Simulation summary

We ran r2SCAN+rVV10 + harmonic transition-state theory on rescaled rev-vdW-DF2 geometries and vibrations on outward hopping of atomic O at the Ru(0001) facet (least strongly bound atom of the O adlayer (10.5 nm⁻², 6 per cell), from its lowest-energy site within 2.15 Å below the surface to its lowest-energy adsorption site, other adatoms remaining on the surface) (remark: not checked against measurements) and found that its log10 k (k in s⁻¹) at 200 °C is -2.1, its log10 k (k in s⁻¹) at 300 °C is 0.6 and its log10 k (k in s⁻¹) at 400 °C is 2.5.

We ran BEEF-vdW + harmonic transition-state theory on rescaled rev-vdW-DF2 geometries and vibrations on N diffusion toward the bulk at the Si/Ti-terminated (131) face of TiSi2 in the C54 phase (a < b < c, areal density 1.4 N nm⁻², inward hop from the lowest-energy on-surface site to the lowest-energy site no deeper than 2.15 Å) (remark: not checked against measurements) and found that its log10 k (k in s⁻¹) at 200 °C is -2.6, its log10 k (k in s⁻¹) at 300 °C is 0.3 and its log10 k (k in s⁻¹) at 400 °C is 2.3.

We ran BEEF-vdW + harmonic transition-state theory on rescaled rev-vdW-DF2 geometries and vibrations on inward diffusion of O at the Si/Ti-terminated Ti5Si3(0001) surface (the most weakly bound atom of an adsorbed layer of 10.4 O atoms/nm² (5 per cell), with the others left on the surface, from its most stable site up to 2.15 Å deep to that 2.15 to 4.3 Å deep) (remark: not checked against measurements) and found that its log10 k (k in s⁻¹) at 200 °C is -11.0, its log10 k (k in s⁻¹) at 300 °C is -6.9 and its log10 k (k in s⁻¹) at 400 °C is -3.9.

When S ingress at the Si-terminated (10-12) face of NbSi2 (sulfur coverage 1.0 nm⁻², from the most favorable site on the surface to the most favorable one at most 2.15 Å beneath it) is calculated with rev-vdW-DF2 + harmonic transition-state theory (remark: not checked against measurements; a lower route may have been missed; rough, as the saddle is mainly a motion of other atoms; the saddle leads to a state with a displaced host atom), the log10 k (k in s⁻¹) at 200 °C is -42.8, the log10 k (k in s⁻¹) at 300 °C is -33.1 and the log10 k (k in s⁻¹) at 400 °C is -26.3.

When diffusion of subsurface N toward the Si-terminated ZrSi2(021) surface (c < a < b, 4.9 N nm⁻² adsorbed layer with 3 atoms per cell, most weakly bound atom from its lowest-energy site at depth 2.58 to 5.16 Å to its lowest-energy site at depth 0 to 2.58 Å, other atoms of the layer left on the surface) is calculated with r2SCAN+rVV10 + harmonic transition-state theory on rescaled rev-vdW-DF2 geometries and vibrations (remark: not checked against measurements; a lower route may have been missed), the log10 k (k in s⁻¹) at 200 °C is 7.0, the log10 k (k in s⁻¹) at 300 °C is 8.0 and the log10 k (k in s⁻¹) at 400 °C is 8.8.

When the reaction Si-O + NH3 → Si-NH2 + H-O of one molecule with one Si-O bond in a-HfSiO4 (one bond chosen as representative, 1.62 Å long, coordination 4 O at the attacked Si and 2 Si at the leaving O, angle at that O 138°) is calculated with transition-state theory on r2SCAN+rVV10 (remark: not checked against measurements; a learned potential made the glass; other bonds change too; the search is unsure in glasses with a metal; includes the molecule's move from another atom, where it may react more easily; no tunnelling or back reaction), the intrinsic rate constant at 400 °C with the molecule in place at the bond (log10 of the value in s⁻¹) is -3.2 and the intrinsic rate constant at 900 °C with the molecule in place at the bond (log10 of the value in s⁻¹) is 4.0.

We ran rev-vdW-DF2 + harmonic transition-state theory on inward diffusion of F at the Si/Ti-terminated TiSi(210) surface (axes b < c < a, 1.0 F atoms/nm², from its most stable site up to 2.15 Å deep to that 2.15 to 4.3 Å deep) (remark: not checked against measurements; a host atom moved far off its site; the saddle leads to a state with a displaced host atom) and found that its log10 k (k in s⁻¹) at 200 °C is 0.7, its log10 k (k in s⁻¹) at 300 °C is 2.8 and its log10 k (k in s⁻¹) at 400 °C is 4.2.

We ran transition-state theory on r2SCAN+rVV10 on the reaction Si-Si + CH3OH → Si-OCH3 + H-Si of one molecule with one Si-Si bond in hydrogenated a-SiC containing 42 atom % H (Si40C44H60 supercell) (at one representative 2.47 Å bond, attacked Si coordinated to 3 C and 1 Si, leaving Si coordinated to 3 C and 1 Si at 94°, 119° and 126° to that bond) (remark: not checked against measurements; the glass is a bond-switching model; may be several orders of magnitude too high; no tunnelling or back reaction) and found that its intrinsic rate constant at 25 °C with the molecule in place at the bond (log10 of the value in s⁻¹) is -0.1 and its reaction rate per bond at 25 °C in equilibrium with a gas reservoir at 1 bar (log10 of the value in s⁻¹) is -45.0.